DFT results

Ru4IrNiAl4 in P4mm
functional: PBEsol
bulk modulus B0: 232 GPa

MgLaRu in P-62m
functional: HSE06
calculated band-gap energy: 0.00 eV

SrPdNiGa5 (100) in Imm2, 10.0-Å-thick slab
functional: PBEsol
surface energy per unit area: 1.11 J m⁻²

Co4Ni5 (001) in I4/mmm, 3.5-Å-thick slab
functional: PBEsol
magnetic moment: 1.22 μB per atom

SrRuRhP2 in I-4m2, Hf on the Sr site, 1 out of 5
functional: SOGGA
DOS within ~0.4 eV of EF: 0.484 states/eV per atom

Au2Rh2Ge2Se5S3 in Cm
functional: evGW0@r2SCAN
calculated band-gap energy: 0.84 eV

MgPdAuZn (110) in F-43m, 8.8-Å-thick slab
functional: HSE06
remark: doubtful: it includes the strain energy of another functional's geometry
surface energy per unit area: 1.01 J m⁻²

Zr2Ta3Ge4 (010) in P2_1/c, 6.9-Å-thick slab
functional: HSEsol
DOS within ~0.2 eV of EF: 0.468 states/eV per atom

PtSi (100) in I4/mcm, 8.2-Å-thick slab
functional: HSE06
workfunction: 4.62 eV
lab value: PtSi (Pnma): work function = 5.4 eV (approximate mid-value of reported values)

Rh2PdZn3 in P4/mmm, (110) surface, 8.4 Å film
functional: LDA
workfunction: 4.73 eV

LaAl4 in Immm, Y substituting for La, 1 in 5
functional: TM
remark: doubtful: it includes the strain energy of another functional's geometry
substitutional energy: 0.60 eV

Sn2Si6C7Ge in Cm, B substituting for C (site 2 of 7), 1 in 14
functional: rev-vdW-DF2
DOS within ~0.4 eV of EF: 0.029 states/eV per atom